Simulation summary

Formula, Case, Functional, Remark, Result
"Si(100)-(2×1), with one H on each dimer atom", "reaction Si-H* + Ge2H6 → Si-GeH3* + GeH4 (ligand exchange on a hydrogen-ended surface; GeH3 = germyl), 1.18 nm² cell", HSE06-D3(BJ)//r²SCAN+rVV10 with a CCSD(T) cluster correction, not checked against measurements, "E_a (from the adsorbed state) 2.78 eV; transition-state energy relative to the separated reactants 2.28 eV; backward activation energy from the adsorbed product complex 1.29 eV; overall activation energy (maximum energy increase from any state to any later state, including desorption) 2.78 eV"
hydroxylated α-Al2O3(0001) with 15.3 bridging OH/nm², "reaction O-AlMeCl* + O3 → O-AlCl(OOOMe)* (oxidant's insertion; following O-H* + AlMe2Cl → O-AlMeCl* + CH4; the grafted Al is bonded to one O and two OH of the surface), 1.37 nm² supercell", r²SCAN+rVV10, not checked against measurements; a barrierless path may exist; a higher saddle may lie on the way; its electronic state is in doubt; one determinant describes ozone poorly; the saddle covers only a later part of the step, activation energy relative to the initial point of the path 0.11 eV
α-cristobalite SiO2(101) with 4.9 Cl per nm², "etch step (*O)2SiCl2 + Cl2(g) → (*O)SiCl3 + *OCl (Cl2 breaking the Si-O back bond; once the site has reacted with 1 HCl), 1.63 nm² cell", RPBE//r²SCAN+rVV10, r2SCAN+rVV10 missed its lab check on barriers; a lower path may exist, "energy barrier from the adsorbed reactants to the transition state 2.66 eV; transition-state energy relative to the separated reactants 2.88 eV; backward activation energy E_a,b 0.88 eV; overall energy barrier (largest rise from any state to a later one) 2.88 eV"
vitreous As2Se3, "reaction As-Se + H2 → As-H + H-Se of one molecule with one As-Se bond, via the lowest-energy TS located among the bonds studied", r²SCAN+rVV10, "barely checked against measurements; a learned potential made the glass; probably about 0.2 eV too low, to judge by coupled cluster on molecules", energy barrier relative to the most stable pre-reaction complex at the bond 0.87 eV
Ge(111) with one Br bonded to every outermost Ge atom, "etch step (*Ge)3GeBr + H2O(g) + H2O(g) → (*Ge)3Ge(OH) + HBr(g) + H2O(g) (H2O replacing Br, with a second H2O as the proton's relay), 1.25 nm² supercell", ωB97M-V//r²SCAN+rVV10, r2SCAN+rVV10 missed its lab check on barriers; a higher saddle may lie on the way, intrinsic activation energy (relative to the adsorbed reactant) 1.43 eV; transition-state energy relative to the separated reactants 0.94 eV; backward barrier from the adsorbed product state 0.87 eV
Si42C10O64 model of amorphous silicon oxycarbide containing 9 at.% carbon and no hydrogen, "reaction Si-O + HBr → Si-Br + H-O of one molecule with one Si-O bond, via the lowest-energy TS located among the bonds studied", rev-vdW-DF2 on r²SCAN+rVV10 geometries, "barely checked against measurements; the glass is a bond-switching model; probably about 0.2 eV too low, to judge by coupled cluster on molecules", energy barrier relative to the most stable pre-reaction complex at the bond 0.49 eV
unpassivated Cu(111) surface, "reaction F* + BF2* → BF3 (ligand's removal by a reducing agent's fragment; following BF3 → BF2* + F*; the grafted B is bonded to two Cu of the surface), 0.88 nm² supercell", rev-vdW-DF2//r²SCAN+rVV10, not checked against measurements, "forward reaction barrier, E_a,fwd 0.21 eV; backward barrier from the adsorbed products 1.57 eV"
"hydroxylated monoclinic ZrO2(-111), with 2.3 terminal OH, 2.3 bridging OH and 2.3 H2O per nm²", "reaction O-H* + MoO2Cl2 → O-MoO2Cl* + HCl (first ligand exchange), 1.33 nm² cell", RPBE//r²SCAN+rVV10, r2SCAN+rVV10 missed its lab check on barriers; other bonds change too; the saddle covers only part of the step; the saddle may be that of another motion, "E_a (largest rise from a local minimum to a saddle point) 0.54 eV; transition-state energy relative to the separated reactants 0.33 eV; E_b,rev (largest rise from a minimum to a transition state) 0.66 eV; overall activation energy (maximum energy increase from any state to any later state, including desorption) 0.54 eV"
hydroxylated bixbyite In2O3(111) with 3.4 bridging OH/nm², "reaction O-H* + InI3 → O-InI2* + HI (first ligand exchange), 1.78 nm² supercell", ωB97M-V//r²SCAN+rVV10, r2SCAN+rVV10 missed its lab check on barriers; a barrierless path may exist; a lower path may exist; no saddle was found, activation barrier from the adsorbed state 2.26 eV
a-Si3N4 slab carrying 4.3 F and 4.3 NH per nm² of surface, "etch step (*N)SiF3 + HF(g) + HF(g) → *NH + HF(g) + SiF4(g) (HF breaking the last Si-N back bond, with a second HF as the proton's relay; once the site has reacted with 2 HF), four-coordinate Si site, Si-F = 1.57/1.57/1.58 Å and Si-N = 1.68 Å in the initial state, 1.68 Å bond dissociates, 1.16 nm² periodic cell", rev-vdW-DF2//r²SCAN+rVV10, "r2SCAN+rVV10 missed its lab check on barriers; a higher saddle may lie on the way; a proton is already shared or passed in the adsorbed state; its edge-sharing tetrahedra may be unusually reactive; one patch of a glass that a learned potential made; one site of one small amorphous model; the reference surface relaxed to a lower form; the surface is metastable, as it has a lower form", energy barrier from the adsorbed reactants to the transition state 1.43 eV
vitreous Zr2Al2O7, "reaction Zr-O + NH3 → Zr-NH2 + H-O of one molecule with one Zr-O bond, one 2.03 Å Zr–O bond picked for a low transition state and a low product, attacked Zr bonded to 7 O, leaving O bonded to 1 Al and 2 Zr at 104° and 129° to the bond", PBE0-D3(BJ) on r²SCAN+rVV10 geometries, "barely checked against measurements; a learned potential made the glass; other bonds change too; probably about 0.2 eV too low, to judge by coupled cluster on molecules; the search is unsure in glasses with a metal; includes the molecule's move from another atom, where it may react more easily; the attacked bond doesn't fully break", energy barrier relative to the most stable pre-reaction complex at the bond 1.40 eV
"OH/H-terminated Si0.5Ge0.5(100) (OH on Si and H on Ge in each dimer, alternating sides of the row)", "etch step (*GeH)(*Si)2Si(OH) + HF(g) + HF(g) → (*GeH)(*Si)SiF(OH) + *SiH + HF(g) (HF breaking the Si-Si back bond, with a second HF as the proton's relay), reactant geometry at Si: r(Si–O) = 1.66, r(Si–Si) = 2.35 and 2.36, r(Si–Ge) = 2.47 Å, scissile bond 2.35 Å, A_cell = 1.22 nm²", HSE06-D3(BJ)//r²SCAN+rVV10 with a ωB97M-V cluster correction, r2SCAN+rVV10 missed its lab check on barriers; one random arrangement of the alloy, energy barrier from the adsorbed reactants to the transition state 1.70 eV; transition-state energy relative to the separated reactants 0.43 eV; backward barrier from the surface-bound products 1.62 eV
"fluorinated beta-Ga2O3(010), 11.6 F/nm²", "ligand transfer F* + CH3OH → OCH3* + HF, which hands OCH3 to a top Ga atom (originally bonded to 3 F and 2 O), 1.37 nm² supercell", r²SCAN+rVV10, "this method missed its lab check on barriers; the surface is metastable, as it has a lower form", "intrinsic activation energy (relative to the adsorbed reactant) 1.18 eV; transition-state energy relative to the separated reactants -0.67 eV; backward barrier from the adsorbed product state 0.79 eV; overall energy barrier, desorption included (largest energy rise from any state to any later state) 1.67 eV"
chlorinated (110) surface of rutile TiO2 bearing 2.6 Cl/nm² at terminal sites and 2.6 Cl/nm² at bridging sites, "etch step *TiCl2 + HCl(g) → *TiCl2-Cl + H (on 1 O), where Cl is shared with Ti (HCl splitting its H-Cl bond), before the step, one Ti at the site has bonded neighbors O at 1.83, 1.84, 1.96, 2.01 Å and Cl at 2.47, 2.50 Å, simulation cell area 1.15 nm²", ωB97M-V//r²SCAN+rVV10, not checked against measurements; a higher saddle may lie on the way; includes the strain of a crowded layer; sensitive to the slab's thickness; the saddle covers only a later part of the step, intrinsic activation energy (relative to the adsorbed reactant) 1.35 eV; transition-state energy relative to the separated reactants 0.78 eV; overall barrier (largest rise from any state to a later one) 1.35 eV
HfF4(100), "ligand transfer F* + BCl3 → Cl* + BFCl2, which hands Cl to a top Hf atom (originally bonded to 6 F; already with 2 Cl in place of as many F), 1.52 nm² cell", rev-vdW-DF2//r²SCAN+rVV10, r2SCAN+rVV10 missed its lab check on barriers; other bonds change too, "intrinsic activation energy (relative to the adsorbed reactant) 0.73 eV; transition-state energy relative to the separated reactants 0.49 eV; backward barrier from the adsorbed product state 0.65 eV; overall energy barrier, desorption included (largest energy rise from any state to any later state) 0.73 eV"
clean GaAs(111)A-2×2, "reaction Zn(CH3)2(g) → ZnCH3* + CH3* (dissociative adsorption; ZnCH3 goes to the As atom and CH3 to the Ga atom) at two bonded surface atoms (bare Ga and bare As), 1.66 nm² cell", r²SCAN+rVV10, this method missed its lab check on barriers; a lower path may exist, activation barrier from the adsorbed state 0.12 eV; transition-state energy relative to the separated reactants -0.37 eV; ΔE‡_rev 1.34 eV; overall energy barrier (largest rise from any state to a later one) 0.12 eV
otherwise uncovered (10-10) surface of InN, "reaction Al(CH3)2* + H* → AlCH3* + CH4(g) (elimination from an adsorbed fragment; the group's CH3 leaves with the other site's H) at two bonded surface atoms (In-H and N-Al(CH3)2), 1.61 nm² supercell", r²SCAN+rVV10, not checked against measurements; the surface rearranged as it relaxed, activation energy relative to the initial point of the path 1.52 eV; backward barrier from the adsorbed products 1.46 eV
MgF2 surface with (110) orientation, "ligand transfer F* + SiCl4 → Cl* + SiFCl3, which hands Cl to a top Mg atom (originally bonded to 5 F), 1.58 nm² supercell", rev-vdW-DF2//r²SCAN+rVV10, r2SCAN+rVV10 missed its lab check on barriers, intrinsic activation energy (relative to the adsorbed reactant) 0.68 eV; transition-state energy relative to the separated reactants 0.11 eV; backward barrier from the adsorbed product state 0.25 eV
"hydrogen-terminated diamond(111), one H atom per top C", "etch step (*C)3CH + Cl(g) → (*C)3C• + HCl(g) (Cl• taking H), 0.88 nm² supercell", RPBE//r²SCAN+rVV10, "r2SCAN+rVV10 missed its lab check on barriers; no saddle was found; semilocal DFT tends to lower or remove radicals' barriers; the gas has taken charge in one state, which semilocal DFT tends to put too low", intrinsic activation energy (relative to the adsorbed reactant) 0.80 eV
clean InP(111)A-2×2, "reaction AsH2C(CH3)3(g) → AsHC(CH3)3* + H* (dissociative adsorption; AsHC(CH3)3 goes to the In atom and H to the P atom) at two bonded surface atoms (bare In and bare P), 1.80 nm² cell", HSE06-D3(BJ)//r²SCAN+rVV10, r2SCAN+rVV10 missed its lab check on barriers, activation barrier from the adsorbed state 0.97 eV; transition-state energy relative to the separated reactants 0.08 eV; ΔE‡_rev 1.21 eV
bare W(110), "reaction NH3 → NH2* + H* (dissociative adsorption), 1.13 nm² cell", RPBE//r²SCAN+rVV10, r2SCAN+rVV10 missed its lab check on barriers, activation barrier from the adsorbed state 1.01 eV; transition-state energy relative to the separated reactants 0.26 eV; ΔE‡_rev 1.69 eV
otherwise H-covered 3C-SiC(001)-2×1, "reaction Br* + H* → HBr(g) (recombinative desorption) at the two atoms of one dimer (Si-Br and Si-H), 1.52 nm² cell", rev-vdW-DF2//r²SCAN+rVV10, r2SCAN+rVV10 missed its lab check on barriers; no saddle was found, "forward reaction barrier, E_a,fwd 3.62 eV"
bare rutile GeO2(110), "etch step NF3(g) → F (on 1 Ge) + NF2 (on 1 O) (NF3 breaking its N-F bond), 1.07 nm² cell", HSE06-D3(BJ)//r²SCAN+rVV10, not checked against measurements; sensitive to the slab's thickness, "energy barrier from the adsorbed reactants to the transition state 0.72 eV; transition-state energy relative to the separated reactants 0.52 eV; backward activation energy E_a,b 2.18 eV; overall energy barrier (largest rise from any state to a later one) 0.72 eV"
vitreous GeSe, "reaction Ge-Se + CH3OH → Ge-OCH3 + H-Se of one molecule with one Ge-Se bond, arithmetic mean across 3 typical bonds", r²SCAN on r²SCAN+rVV10 geometries, "barely checked against measurements; a learned potential made the glass; probably about 0.2 eV too low, to judge by coupled cluster on molecules; many such bonds gave no path; at some sites a higher saddle may lie on the way", energy barrier relative to the most stable pre-reaction complex at the bond 2.21 eV
"NH2/H-terminated AlN(10-10) (one NH2 per surface Al, one H per surface N)", "reaction N-AlMeCl* + H → N-AlCl* + CH4 (ligand's removal by a hydrogen atom; following N-H* + AlMe2Cl → N-AlMeCl* + CH4; the grafted Al is bonded to one N and one NH2 of the surface), cell area 0.93 nm²", r²SCAN+rVV10, not checked against measurements, "E_a (from the adsorbed state) 0.78 eV; transition-state energy relative to the separated reactants 0.65 eV; backward activation energy from the adsorbed product complex 2.09 eV; overall activation energy (maximum energy increase from any state to any later state, including desorption) 0.78 eV"
amorphous Ta2O5 with 4.7 OH per nm², "reaction O-H* + O-Ta(NtBu)(NEt2)2* → (O)2Ta(NtBu)(NEt2)* + HNEt2 (later ligand exchange; following O-H* + Ta(NtBu)(NEt2)3 → O-Ta(NtBu)(NEt2)2* + HNEt2; the grafted Ta is bonded to one O of the surface), 1.27 nm² cell", ωB97M-V//r²SCAN+rVV10, r2SCAN+rVV10 missed its lab check on barriers; may be largely strain; one patch of a glass that a learned potential made; other bonds change too; the starting surface has a lower form, "forward reaction barrier, E_a,fwd 0.68 eV; backward barrier from the adsorbed products 1.03 eV; overall activation energy, largest rise from any state to a later one, with desorption included 0.73 eV"
β-ZrF4(100) with one added ZrF4 unit, "ligand transfer F* + SiCl4 → Cl* + SiFCl3, which hands Cl to the added Zr atom (originally bonded to 6 F; already with 1 Cl in place of as many F), 1.54 nm² supercell", RPBE//r²SCAN+rVV10, r2SCAN+rVV10 missed its lab check on barriers, "intrinsic activation energy (relative to the adsorbed reactant) 0.48 eV; transition-state energy relative to the separated reactants 1.22 eV; backward barrier from the adsorbed product state 0.80 eV; overall energy barrier, desorption included (largest energy rise from any state to any later state) 1.22 eV"
"fluorinated m-HfO2(-111), F areal density 18.3 × 10¹⁴ cm⁻²", "ligand transfer F* + Al(CH3)3 → CH3* + AlF(CH3)2, which hands CH3 to a top Hf atom (originally bonded to 5 F and 3 O; already with 1 CH3 in place of as many F), 1.31 nm² supercell", ωB97M-V//r²SCAN+rVV10, "r2SCAN+rVV10 missed its lab check on barriers; a higher saddle may lie on the way; a surface atom is also pulled from its site; the starting surface has a lower form; the surface is metastable, as it has a lower form", intrinsic activation energy (relative to the adsorbed reactant) 0.90 eV; transition-state energy relative to the separated reactants 0.08 eV; backward barrier from the adsorbed product state 1.52 eV
bare GaN(10-10), "reaction TiCl4 → TiCl3* + Cl* (dissociative adsorption), cell area 0.99 nm²", RPBE//r²SCAN+rVV10, r2SCAN+rVV10 missed its lab check on barriers; a higher saddle may lie on the way; other bonds change too; the saddle covers only a later part of the step, ΔE‡ from the start of the reaction path 0.03 eV; transition-state energy relative to the separated reactants -1.30 eV
(111)-oriented bixbyite Y2O3 with a clean surface, "ligand transfer O* + SO2Cl2 → O-SO2Cl* + Cl*, which hands Cl to a top Y atom (originally bonded to 5 O), 1.94 nm² supercell", HSE06-D3(BJ)//r²SCAN+rVV10, not checked against measurements; a barrierless path may exist; a higher saddle may lie on the way; the saddle covers only a later part of the step, intrinsic activation energy (relative to the adsorbed reactant) 0.34 eV; transition-state energy relative to the separated reactants -0.94 eV; overall barrier (largest rise from any state to a later one) 0.34 eV
"hydrogen-passivated (2×1) reconstruction of the germanium (001) surface, outside the reaction site", "reaction Si2H6(g) → SiH3* + SiH3* (dissociative adsorption; SiH3 goes to the Ge atom and SiH3 to the Ga atom) at the two atoms of one dimer (bare Ge and bare Ga), 2.56 nm² supercell", rev-vdW-DF2//r²SCAN+rVV10, r2SCAN+rVV10 missed its lab check on barriers, activation barrier from the adsorbed state 0.63 eV; transition-state energy relative to the separated reactants 0.27 eV; ΔE‡_rev 1.44 eV; overall energy barrier (largest rise from any state to a later one) 0.63 eV